compound, space group, theory, result
SiP, C2/m, r²SCAN+rVV10, minimum Si–P interatomic distance 2.26 Å
GaIrSrBa, R3m, r²SCAN+rVV10, minimum Ir–Ga interatomic distance 2.50 Å; minimum Sr–Ga interatomic distance 3.22 Å; minimum Ba–Ir interatomic distance 3.32 Å
RuNbP, Pnma, DFT (r2SCAN), minimum Ru–P interatomic distance 2.35 Å; minimum Nb–P interatomic distance 2.63 Å
Ni₁₂Hf₂P₇, P6̄, DFT (r2SCAN), minimum Ni–P interatomic distance 2.15 Å; minimum Hf–P interatomic distance 2.76 Å
rock-salt SnAs, Fm3̄m, DFT (r2SCAN), minimum Sn–As interatomic distance 2.87 Å
PtSr₃Ba, I4mm, r²SCAN+rVV10, minimum Sr–Pt interatomic distance 2.96 Å; minimum Ba–Pt interatomic distance 3.02 Å
RhBa₄Se, C2/m, r²SCAN+rVV10, minimum Ba–Rh interatomic distance 2.99 Å; minimum Ba–Se interatomic distance 3.24 Å
Ru₂HoSiC, Cmcm, DFT (r2SCAN), minimum Ru–C interatomic distance 1.85 Å; minimum Ru–Si interatomic distance 2.45 Å; minimum Ho–C interatomic distance 2.64 Å